Calculated properties

1. isolated neutral B–Cu atom pair, lowest electronic state found, unrestricted calculation: scalar-relativistic Hartree-Fock (remark: unlike r2SCAN's) N_α − N_β at R = 1.5 Å 2, N_α − N_β at R = 1.6 Å 2
2. SiO2/Si(001) stack, Si atom (bonded to 3 O at 1.60 to 1.61 Å and 1 Cl at 2.02 Å; bonded to the added Cl; 3.8 Å into the amorphous SiO2 from the interface) at an O dangling bond (backed by one Si) with Cl in place of the O (charge 0; 4.0 Å into the amorphous SiO2 from the interface) in a stack: r2SCAN ΔSCF on HSE06 geometries (remark: atoms' shifts narrowly missed their lab check; one small model of the interface; the frozen core made Si's shifts 12% too large in test molecules) Si 2p chemical shift relative to the same atom in the absence of the defect 0.37 eV
3. amorphous ternary oxide containing indium and zinc in a mole ratio of 1 to 5, O atom (bonded to 1 In and 3 Zn at 1.92 to 2.13 Å) (the lower in coupling of 2 such), defect-free, melt-quenched sample 2: HSE06 on r2SCAN geometries (remark: such values missed their lab check; a learned potential made the glass; the sign means little, as η is near 1) NQCC C_Q for ¹⁷O -1.41 MHz
4. β-Ga2O3 (C2/m) with Ta on 1.67% of the Ga sites (6.3×10²⁰ cm⁻³), periodic array of neutral dopants, site beside 6 O, at the undoped r2SCAN lattice, no spin-orbit coupling: TASK on r2SCAN geometries (remark: the same calculation in HSE06 missed its lab check) a-axis optical effective mass of the pure host with the Fermi level rigidly shifted to give the same electron density 0.421 m_0, m_opt,b of the pristine host under rigid-band electron doping to the same carrier concentration 0.403 m_0, m_opt along c* of the pristine host under rigid-band electron doping to the same carrier concentration 0.396 m_0
5. underdense amorphous InGaZnO4 of density 5.53 g/cm³, Zn atom (bonded to 4 O; 2.37 Å from the defect) at interstitial H (charge +1; as a hydroxyl; nearest metals Zn at 2.4 Å, Zn at 2.4 Å, Zn at 2.4 Å, Ga at 2.4 Å and In at 2.7 Å): HSE06 on r2SCAN geometries (remark: such values missed their lab check; a learned potential made the glass) C_Q(⁶⁷Zn) 25.7 MHz
6. hydroxylated monoclinic ZrO2(-111), with 4.5 bridging OH per nm², band of the bend of OH bonded to two Zr (one mode per cell) at the reacting site before the step O-H* + SiMe3(NMe2) → O-SiMe3* + HNMe2, 1.3 nm² cell: rev-vdW-DF2 (remark: not checked against measurements) surface-normal component of the infrared intensity per cell 5.7 km/mol
7. ion-pair process e⁻ + ZnCl(NC4H8)(g) → ZnCl⁻(g) + NC4H8⁺(g, rearranged) + e⁻, ligand: pyrrolidino: B2GP-PLYP-D3(BJ)//ωB97X-D3(BJ) (remark: not checked against measurements) thermochemical threshold at 0 K 5.92 eV
8. gaseous SiH(NH2)⁺, doublet, cation of: amidohydridosilicon: ωB97X-D3(BJ) Hirshfeld charge on Si 0.79 e, partial charge (Hirshfeld) of the lone H on central Si 0.04 e, net charge on the amido ligand from Hirshfeld population analysis 0.17 e, Hirshfeld atomic spin population of silicon 0.81, unpaired spin population on the terminal H of the central Si from Hirshfeld analysis 0.13, spin population of the amido fragment from Hirshfeld analysis 0.06